{"formula": "tetragonal rutile tin dioxide", "case": "vanadium-on-tin substitution, total spin moment of 0 μB in the +1 charge state and 1 μB in the 0 charge state", "xc": "HSE", "remark": "such energies were too low in their lab check", "vertical emission energy for recombination of a conduction band electron with the defect in charge state +1 [eV]": 0.62, "E_opt (vertical), electron photoionization to the conduction band from charge 0 [eV]": 2.61, "vertical photoluminescence energy for hole capture at charge 0 [eV]": 0.25, "vertical photoionization energy for hole emission from charge state +1 [eV]": 2.25}
{"formula": "C-type yttrium oxide", "case": "copper-on-yttrium substitution, 6-coordinate Y site, mean Y–O bond length 2.28 Å, spin-only moments 2 μB (charge 0) and 1 μB (charge -1), charge 0 in a higher-lying local minimum", "xc": "DD-r²SCAN", "remark": "the host also self-traps holes; such values missed their lab check", "vertical photoluminescence energy for hole capture at charge -1 [eV]": 0.73, "vertical photoionization energy for hole emission from charge state 0 [eV]": 3.28}
{"formula": "monoclinic hafnium oxide", "case": "interstitial copper adjacent to a lanthanum-on-hafnium substitution, total spin moment of 1 μB in the +1 charge state and 0 μB in the 0 charge state", "xc": "DD-r²SCAN", "remark": "the host also self-traps holes; such values missed their lab check", "vertical photoluminescence energy for hole capture at charge 0 [eV]": 1.38, "vertical photoionization energy for hole emission from charge state +1 [eV]": 4.73}
{"formula": "magnesium oxide", "case": "vacant magnesium site, total spin moment of 2 μB in the 0 charge state and 1 μB in the -1 charge state", "xc": "DD-r²SCAN", "remark": "such values missed their lab check", "vertical emission energy for recombination of a conduction band electron with the defect in charge state 0 [eV]": 5.07, "E_opt (vertical), electron photoionization to the conduction band from charge -1 [eV]": 8.18, "vertical photoluminescence energy for hole capture at charge -1 [eV]": 0.44, "vertical photoionization energy for hole emission from charge state 0 [eV]": 3.56}
{"formula": "4H-silicon carbide", "sg": "No. 186", "case": "vacant silicon site adjacent to a sulfur-on-carbon substitution, at the h site of Si and the k site of C, spin moment 1 μB in charge state +1 and 2 μB in charge state 0", "xc": "r²SCAN", "remark": "the spin is unsure; may be a broken-symmetry spin state; such energies were too low in their lab check", "vertical emission energy for recombination of a conduction band electron with the defect in charge state +1 [eV]": 1.42, "E_opt (vertical), electron photoionization to the conduction band from charge 0 [eV]": 1.96, "vertical photoluminescence energy for hole capture at charge 0 [eV]": 0.65, "vertical photoionization energy for hole emission from charge state +1 [eV]": 1.19}
{"formula": "silicon", "case": "substitutional zinc dopant adjacent to a substitutional tin dopant, total spin moment of 1 μB in the -1 charge state and 0 μB in the -2 charge state", "xc": "HISS", "remark": "such values missed their lab check", "vertical emission energy for recombination of a conduction band electron with the defect in charge state -1 [eV]": 0.13, "E_opt (vertical), electron photoionization to the conduction band from charge -2 [eV]": 0.45, "vertical photoluminescence energy for hole capture at charge -2 [eV]": 0.96, "vertical photoionization energy for hole emission from charge state -1 [eV]": 1.29}
{"formula": "beta-silicon nitride", "case": "germanium-on-silicon substitution adjacent to a carbon-on-silicon substitution, total magnetization (μB): 1 for q = +1, 0 for q = 0, metastable minimum for q = 0", "xc": "HSE", "remark": "such energies were too low in their lab check", "vertical emission energy for recombination of a conduction band electron with the defect in charge state +1 [eV]": 3.63, "vertical photoionization energy for hole emission from charge state +1 [eV]": 2.14}
{"formula": "zinc oxide", "case": "oxygen self-interstitial, total spin moment of 1 μB in the +1 charge state and 0 μB in the 0 charge state", "xc": "DD-r²SCAN", "remark": "such values missed their lab check", "vertical emission energy for recombination of a conduction band electron with the defect in charge state +1 [eV]": 0.93, "vertical photoionization energy for hole emission from charge state +1 [eV]": 2.42}
{"formula": "monoclinic zirconia", "case": "arsenic-on-oxygen substitution, O site, CN = 3 (Zr), d_avg = 2.09 Å, M = 1 μB (q = +2), 0 μB (q = +1)", "xc": "HSE", "remark": "it has rearranged away from the named sites; one charge is never the lowest (negative U); the host also self-traps holes; such energies were too low in their lab check", "vertical photoluminescence energy for hole capture at charge +1 [eV]": 1.71, "vertical photoionization energy for hole emission from charge state +2 [eV]": 3.66}
{"formula": "germanium", "case": "interstitial lithium adjacent to a vacancy, total spin moment of 2 μB in the -1 charge state and 1 μB in the -2 charge state", "xc": "HISS", "remark": "the spin is unsure; such values missed their lab check", "vertical emission energy for recombination of a conduction band electron with the defect in charge state -1 [eV]": 0.33, "vertical photoionization energy for hole emission from charge state -1 [eV]": 0.73}
{"formula": "wurtzite GaN", "sg": "P63mc", "case": "Ge on Ga's site next to Li on Ga's site, net spin 1 μB at charge 0 and 0 μB at charge -1", "xc": "DD-r²SCAN", "remark": "such values missed their lab check", "vertical emission energy for recombination of a conduction band electron with the defect in charge state 0 [eV]": 1.76, "E_opt (vertical), electron photoionization to the conduction band from charge -1 [eV]": 3.27, "vertical photoluminescence energy for hole capture at charge -1 [eV]": 0.42, "vertical photoionization energy for hole emission from charge state 0 [eV]": 1.93}
{"formula": "C", "sg": "Fd-3m", "case": "interstitial N, net spin 0 μB at charge +1 and 1 μB at charge 0", "xc": "HISS", "remark": "such values missed their lab check", "vertical emission energy for recombination of a conduction band electron with the defect in charge state +1 [eV]": 4.98, "E_opt (vertical), electron photoionization to the conduction band from charge 0 [eV]": 5.21, "vertical photoluminescence energy for hole capture at charge 0 [eV]": 0.81, "vertical photoionization energy for hole emission from charge state +1 [eV]": 1.04}
{"formula": "rhombohedral lanthanum aluminate", "sg": "No. 167", "case": "nickel-on-aluminum substitution, total spin moment of 1 μB in the 0 charge state and 2 μB in the -1 charge state", "xc": "r²SCAN", "remark": "such energies were too low in their lab check", "vertical emission energy for recombination of a conduction band electron with the defect in charge state 0 [eV]": 1.99, "E_opt (vertical), electron photoionization to the conduction band from charge -1 [eV]": 4.09, "vertical photoluminescence energy for hole capture at charge -1 [eV]": 0.29, "vertical photoionization energy for hole emission from charge state 0 [eV]": 2.40}
{"formula": "alpha-quartz silica", "case": "silver-on-silicon substitution, total spin moment of 2 μB in the +1 charge state and 1 μB in the 0 charge state", "xc": "DD-r²SCAN", "remark": "the same atoms are lower as another defect; such values missed their lab check", "vertical emission energy for recombination of a conduction band electron with the defect in charge state +1 [eV]": 6.44, "E_opt (vertical), electron photoionization to the conduction band from charge 0 [eV]": 8.97, "vertical photoluminescence energy for hole capture at charge 0 [eV]": 1.61, "vertical photoionization energy for hole emission from charge state +1 [eV]": 4.14}
{"formula": "rutile titanium dioxide", "sg": "No. 136", "case": "technetium-on-titanium substitution, total spin moment of 1 μB in the +2 charge state and 2 μB in the +1 charge state", "xc": "HSE", "remark": "depends on the cell's size; such energies were too low in their lab check", "vertical emission energy for recombination of a conduction band electron with the defect in charge state +2 [eV]": 1.07, "E_opt (vertical), electron photoionization to the conduction band from charge +1 [eV]": 2.91}
{"formula": "cadmium telluride", "case": "vacant cadmium site, total spin moment of 1 μB in the -1 charge state and 0 μB in the -2 charge state", "xc": "HSE", "remark": "one charge is never the lowest (negative U); such energies were too low in their lab check", "vertical emission energy for recombination of a conduction band electron with the defect in charge state -1 [eV]": 0.81, "vertical photoionization energy for hole emission from charge state -1 [eV]": 0.70}
{"formula": "IGZO", "sg": "No. 10", "case": "vacant zinc site adjacent to an aluminum-on-zinc substitution, no cation disorder, net spin moment per supercell 1 μB in charge state +2 and 0 μB in charge state +1", "xc": "r²SCAN", "remark": "one charge is never the lowest (negative U); such energies were too low in their lab check", "vertical emission energy for recombination of a conduction band electron with the defect in charge state +2 [eV]": 0.40, "vertical photoionization energy for hole emission from charge state +2 [eV]": 1.39}
{"formula": "aluminum nitride", "case": "potassium-on-aluminum substitution, total spin moment of 0 μB in the +2 charge state and 1 μB in the +1 charge state", "xc": "DD-r²SCAN", "remark": "the spin is unsure; may be a broken-symmetry spin state; such values missed their lab check", "vertical emission energy for recombination of a conduction band electron with the defect in charge state +2 [eV]": 4.61, "E_opt (vertical), electron photoionization to the conduction band from charge +1 [eV]": 6.31, "vertical photoluminescence energy for hole capture at charge +1 [eV]": 0.33, "vertical photoionization energy for hole emission from charge state +2 [eV]": 2.04}
{"formula": "beta-Ga2O3", "sg": "C2/m", "case": "Re on Ga's site, on the Ga site with 6 O neighbours at a mean 2.00 Å, net spin 1 μB at charge +3 and 2 μB at charge +2", "xc": "DD-r²SCAN", "remark": "such values missed their lab check", "vertical emission energy for recombination of a conduction band electron with the defect in charge state +3 [eV]": 2.90, "E_opt (vertical), electron photoionization to the conduction band from charge +2 [eV]": 5.05}
{"formula": "zinc selenide", "case": "tin-on-zinc substitution, total spin moment of 1 μB in the +1 charge state and 0 μB in the 0 charge state", "xc": "r²SCAN", "remark": "such energies were too low in their lab check", "vertical emission energy for recombination of a conduction band electron with the defect in charge state +1 [eV]": 0.37, "E_opt (vertical), electron photoionization to the conduction band from charge 0 [eV]": 1.12, "vertical photoluminescence energy for hole capture at charge 0 [eV]": 0.76, "vertical photoionization energy for hole emission from charge state +1 [eV]": 1.51}
{"formula": "α-alumina", "case": "vacant oxygen site adjacent to a fluorine-on-oxygen substitution, total magnetization (μB): 0 for q = +3, 1 for q = +2, metastable minimum for q = +2", "xc": "DD-r²SCAN", "remark": "the pair isn't bound at some charges; such values missed their lab check", "vertical emission energy for recombination of a conduction band electron with the defect in charge state +3 [eV]": 3.61, "E_opt (vertical), electron photoionization to the conduction band from charge +2 [eV]": 7.18, "vertical photoluminescence energy for hole capture at charge +2 [eV]": 2.97, "vertical photoionization energy for hole emission from charge state +3 [eV]": 6.54}
{"formula": "zinc-blende Si0.5Ge0.5", "case": "gold-on-silicon substitution, ordered alloy, total magnetic moment 0 μB for q = -1 and 1 μB for q = -2", "xc": "HISS", "remark": "the spin is unsure; the same atoms are lower as another defect; such values missed their lab check", "vertical emission energy for recombination of a conduction band electron with the defect in charge state -1 [eV]": 0.12, "E_opt (vertical), electron photoionization to the conduction band from charge -2 [eV]": 0.35, "vertical photoluminescence energy for hole capture at charge -2 [eV]": 1.00, "vertical photoionization energy for hole emission from charge state -1 [eV]": 1.23}
{"formula": "HfZrO4", "sg": "Pc", "case": "Ag on Hf's site, net spin 1 μB at charge 0 and 0 μB at charge -1", "xc": "DD-r²SCAN", "remark": "such values missed their lab check", "vertical emission energy for recombination of a conduction band electron with the defect in charge state 0 [eV]": 3.49, "E_opt (vertical), electron photoionization to the conduction band from charge -1 [eV]": 5.81}
{"formula": "hafnium silicate", "sg": "No. 141", "case": "silicon-on-hafnium antisite defect, total spin moment of 1 μB in the +1 charge state and 0 μB in the 0 charge state", "xc": "DD-r²SCAN", "remark": "the same atoms are lower as another defect; such values missed their lab check", "vertical emission energy for recombination of a conduction band electron with the defect in charge state +1 [eV]": 5.72, "E_opt (vertical), electron photoionization to the conduction band from charge 0 [eV]": 8.30, "vertical photoluminescence energy for hole capture at charge 0 [eV]": 0.29, "vertical photoionization energy for hole emission from charge state +1 [eV]": 2.86}